MgIrGe [P4/nmm], (100) surface, 12.2 Å film by MACE-MPA-0 (machine-learned potential) -> surface energy γ 1.2 J/m^2
In₄Ti₅(110) slab [I4/mmm], 21.4 Å thick by r2SCAN -> surface energy γ 1.7 J/m^2
IrPTi(101̄0) slab [P6̄2m], 16.1 Å thick by PBEsol -> surface energy γ 2.5 J/m^2
MoNb₅Ti₂(100) slab [I4/mmm], 9.1 Å thick by r2SCAN -> surface energy γ 2.1 J/m^2
CsIF₆ (cesium hexafluoroiodate(V)) [R3̄], (112̄0) surface plane, 4.1 Å thick by r2SCAN -> surface energy γ 0.1 J/m^2
CoPSe (cobalt phosphoselenide) [Pbca], (001) surface plane, 16.6 Å thick by r2SCAN+rVV10 (remark: doubtful: it includes the strain energy of another functional's geometry) -> surface energy γ 0.9 J/m^2
Na₂CrO₄ (disodium chromate) [I4̄2m], (100) surface plane, 5.5 Å thick by r2SCAN -> surface energy γ 0.3 J/m^2
ZrNb3N4 [P-6m2], (11-20) surface, 4.5 Å film by r2SCAN+D3(BJ)-ATM+SOC (remark: doubtful: it includes the strain energy of another functional's geometry) -> surface energy γ 2.9 J/m^2
MoCoGe [Pnma], (001) surface, 3.5 Å film by HSE06 (remark: doubtful: it includes the strain energy of another functional's geometry) -> surface energy γ 2.0 J/m^2
Co₂NiSi₅V(112̄0) slab [P3m1], 5.6 Å thick by SevenNet-0 (machine-learned potential) (remark: doubtful: the cells may differ in a second way, such as a distortion that only some of them made, so their differences needn't come from the stated change) -> surface energy γ 1.4 J/m^2
Mn₃Ni₂(101) slab [P4/mmm], 10.8 Å thick by r2SCAN -> surface energy γ 2.0 J/m^2
Ca3Ga2Ge2 [Immm], (010) surface, 8.9 Å film by PBEsol -> surface energy γ 1.0 J/m^2
Cd₃SeTe₄Zn₂(010) slab [Imm2], 8.8 Å thick by WC (remark: doubtful: it includes the strain energy of another functional's geometry) -> surface energy γ 0.3 J/m^2
BaIrO₅(010) slab [P1̄], 11.6 Å thick by HSE06 (remark: doubtful: it includes the strain energy of another functional's geometry) -> surface energy γ 0.3 J/m^2
AlIn₅(100) slab [Cmmm], 10.1 Å thick by r2SCAN -> surface energy γ 0.3 J/m^2
AgCl₅Na₄(112̄0) slab [R3̄m], 5.9 Å thick by BLYP (remark: doubtful: it includes the strain energy of another functional's geometry) -> surface energy γ 0.3 J/m^2